trigonal Zr₃PtSe₈ (P-3m1), at 3 GPa | optB86b-vdW | near-Fermi-level density of states (DOS, window half-width ≈ 0.4 eV): 0.200 states/eV per atom
tetragonal Ti₃NbPdPt (I4/mmm) | GAM | near-Fermi-level density of states (DOS, window half-width ≈ 0.4 eV): 1.335 states/eV per atom
orthorhombic Ti₆Nb₃Ni₂Pd (Cmmm) | HSEsol | near-Fermi-level density of states (DOS, window half-width ≈ 0.4 eV): 0.768 states/eV per atom | mixing enthalpy with respect to P4/mmm Ti₂NbPd and P4/mmm Ti₂NbNi: 10.74 meV per atom
orthorhombic Hf₂TiZr₆Ag₃ (Cmmm) | DFT (PBEsol) | near-Fermi-level density of states (DOS, window half-width ≈ 0.4 eV): 0.848 states/eV per atom
WV3S8 (P-6m2) | r2SCAN+D3(BJ) | near-Fermi-level density of states (DOS, window half-width ≈ 0.4 eV): 0.206 states/eV per atom | spin polarisation in the vicinity of the Fermi level: -53.37 % | highest spin moment of any atom: 0.950 Bohr magnetons
hexagonal TiNi₆P₄ (P-6m2) | TPSS | near-Fermi-level density of states (DOS, window half-width ≈ 0.4 eV): 0.645 states/eV per atom
orthorhombic ZrTaIrSi₂ (F222) | DFT (LDA) | near-Fermi-level density of states (DOS, window half-width ≈ 0.4 eV): 0.856 states/eV per atom
tetragonal Pt₂CuAl (P4/mmm) | OFR2 | near-Fermi-level density of states (DOS, window half-width ≈ 0.4 eV): 0.214 states/eV per atom
tetragonal ordered MnAl₀.₇₅In₀.₂₅ (I4/mmm) | DFT (PBEsol) | near-Fermi-level density of states (DOS, window half-width ≈ 0.4 eV): 0.597 states/eV per atom | spin polarisation in the vicinity of the Fermi level: -40.49 % | Hill-averaged shear modulus G_H: 80.28 GPa | VRH-averaged elastic modulus E: 201.3 GPa | highest Γ-point phonon frequency of the simulation cell: 351.9 cm^-1 | highest spin moment of any atom: 2.445 Bohr magnetons
Ti3NbCo4Ni2Al2 (Cm) | vdW-DF-cx | near-Fermi-level density of states (DOS, window half-width ≈ 0.4 eV): 0.858 states/eV per atom
VSi5C6 (P3m1) | vdW-DF-cx | near-Fermi-level density of states (DOS, window half-width ≈ 0.4 eV): 0.186 states/eV per atom | spin polarisation in the vicinity of the Fermi level: 18.32 % | highest spin moment of any atom: 0.637 Bohr magnetons
orthorhombic Sc₃ZrTi₂Co₆ (Cmmm) | optB88-vdW | near-Fermi-level density of states (DOS, window half-width ≈ 0.4 eV): 0.794 states/eV per atom | spin polarisation in the vicinity of the Fermi level: 8.60 % | highest spin moment of any atom: 0.656 Bohr magnetons